Computed values

With rev-vdW-DF2, we obtain for the reaction SiFCH3* → CH3* + SiF* on Si-terminated tetragonal MoSi2(112) a C–Si distance in the transition state, breaking bond of 2.12 Å, a ν_imag of the transition state (magnitude, slab frozen) of 175 cm^-1, a Bader charge on the adsorbate in the transition state (net) of -0.29 e and a ZPE(TS) − ZPE(reactant state) of -0.05 eV.

With rev-vdW-DF2, we obtain for HfF4 on bare θ-phase TaN(0001) terminating in Ta (coverage 1.12 per nm², reacted: split into HfF3 (on Ta) and F (on Ta), 1 Hf-F bond opened) (remark: the same calculation in r2SCAN+rVV10 missed its lab check; the surface is metastable, as it has a lower form; other products may be lower) an energy change on reactive adsorption of the gas-phase molecule (negative if exothermic) of -2.27 eV.